Calculated properties

Within r2SCAN, B1 Co3 Ge1 Y1(0001) surface [P6/mmm] is found to have a vacuum work function of 4.01 eV.

Within RPBE, In3 Ni1(10$\bar{1}$0) surface [P$\bar{3}$m1] (NSP calculation) is found to have a surface formation energy of 0.48 J/m^2.